{"formula": "orthorhombic titanium(III) oxychloride", "sg": "#59", "case": "(001) biaxial strain, ε = +3%", "xc": "rVV10", "density of states within about 0.2 eV of the Fermi energy [states/eV per atom]": 0.620, "avg. in-plane stress (+ = tension) [GPa]": 5.061}